TiI4/SiH2Cl2 thermal ALD process for TiSi2 on Si-terminated C49 TiSi2(021) (a < c < b setting), doses: 10 Pa for 2 s then 100 Pa for 10 s, with 5 s purges / a mean-field microkinetic model on RPBE//rev-vdW-DF2 (worse than guessing on published processes) (remark: this model missed its lab check; no growth of TiSi2; that may be false, as this functional puts deposition too far uphill) / net Si loading per cycle at T = 100 °C 0.00 atoms/nm² / net Ti loading per cycle at T = 100 °C 0.00 atoms/nm² / net Si loading per cycle at T = 300 °C -0.063 atoms/nm² / net Ti loading per cycle at T = 300 °C -0.032 atoms/nm²